First-principles data

orthorhombic Mo$_2$C / PBE / volume 12.5 Å³/atom